| Compound | Symmetry | Theory | Remark | Result | measured |
|---|---|---|---|---|---|
| rhombohedral GaSiSe | R$\bar{3}$m, rhombohedral | r2SCAN and r2SCAN+rVV10 | - | high-frequency dielectric constant 8.00; ionic permittivity 1.83; index of refraction 2.83; optical birefringence 0.316; normal-incidence reflectance below the band gap 0.228; high-frequency polarizability α$_∞$ 11.6 Å³ per formula unit | - |
| orthorhombic La$_3$VO$_6$ | Cmc2$_1$, orthorhombic | hybrid DFT (HSE06) | - | high-frequency dielectric constant 4.04; index of refraction 2.01; optical birefringence 0.038; normal-incidence reflectance below the band gap 0.113; high-frequency polarizability α$_∞$ 19.2 Å³ per formula unit | - |
| orthorhombic La$_3$MoO$_7$ | Pmn2$_1$, orthorhombic | r2SCAN+U and PBEsol+U | has imaginary modes | high-frequency dielectric constant 5.54; index of refraction 2.35; optical birefringence 0.183; normal-incidence reflectance below the band gap 0.163; high-frequency polarizability α$_∞$ 23.6 Å³ per formula unit; highest longitudinal-optic (LO) polar mode frequency 732 cm⁻¹ | - |
| monoclinic K$_3$Gd(BH$_4$)$_6$ | P2$_1$/c, monoclinic | hybrid DFT (HSE06) | - | high-frequency dielectric constant 2.51; index of refraction 1.59; optical birefringence 0.009; normal-incidence reflectance below the band gap 0.051; high-frequency polarizability α$_∞$ 28.7 Å³ per formula unit | - |
| cubic BaSrMgWO$_6$ | F$\bar{4}$3m, cubic | DFT (r2SCAN) | - | high-frequency dielectric constant 4.14; ionic permittivity 21.1; index of refraction 2.03; optical birefringence 0.000; normal-incidence reflectance below the band gap 0.116; high-frequency polarizability α$_∞$ 15.7 Å³ per formula unit | - |
| BaCu2GeS4 | P3121 | DFT (r2SCAN) | - | high-frequency dielectric constant 7.04; ionic permittivity 3.34; index of refraction 2.65; optical birefringence 0.005; normal-incidence reflectance below the band gap 0.205; high-frequency polarizability α$_∞$ 27.6 Å³ per formula unit | - |
| C16H14K2N6O5 | C2 | hybrid DFT (HSE06) | - | high-frequency dielectric constant 2.62; index of refraction 1.62; optical birefringence 0.129; normal-incidence reflectance below the band gap 0.056; high-frequency polarizability α$_∞$ 37.1 Å³ per formula unit | - |
| orthorhombic KCdF3 | Pnma | DFT (r2SCAN) | - | high-frequency dielectric constant 2.24; ionic permittivity 5.99; index of refraction 1.50; optical birefringence 0.001; normal-incidence reflectance below the band gap 0.040; high-frequency polarizability α$_∞$ 5.66 Å³ per formula unit | refractive index = 1.46 (at 589 nm) |
| CuMg14AlO16 | Pmmm | hybrid DFT (HSE06) | - | high-frequency dielectric constant 3.12; index of refraction 1.77; optical birefringence 0.010; normal-incidence reflectance below the band gap 0.077; high-frequency polarizability α$_∞$ 29.4 Å³ per formula unit | - |
| RhVO4 | Cmcm | hybrid DFT (HSE06) | - | high-frequency dielectric constant 5.68; index of refraction 2.38; optical birefringence 0.076; normal-incidence reflectance below the band gap 0.167; high-frequency polarizability α$_∞$ 10.5 Å³ per formula unit | - |
| DyWO4Br | P-1 | hybrid DFT (HSE06) | - | high-frequency dielectric constant 3.48; index of refraction 1.87; optical birefringence 0.091; normal-incidence reflectance below the band gap 0.091; high-frequency polarizability α$_∞$ 13.5 Å³ per formula unit | - |
| C11H10Cl2N4OZn | Fdd2 | hybrid DFT (HSE06) | - | high-frequency dielectric constant 2.67; index of refraction 1.63; optical birefringence 0.053; normal-incidence reflectance below the band gap 0.058; high-frequency polarizability α$_∞$ 29.5 Å³ per formula unit | - |